PBEsol gives Yb<sub>2</sub>CoNi<sub>3</sub>Si<sub>4</sub> [No. 21] a density of 8.049 g/cm³, a mean distance to the nearest neighbour of 2.404 Å, a lattice constant a of 5.461 Å, a lattice constant b of 9.624 Å, a lattice constant c of 5.445 Å and a mean distance from Ni to its 4 nearest neighbours of 2.271 Å.
MS-B86bl predicts that Al<sub>5</sub>Ga<sub>3</sub>P<sub>4</sub>As<sub>4</sub> [No. 8] has an electron effective mass of 0.25 electron masses.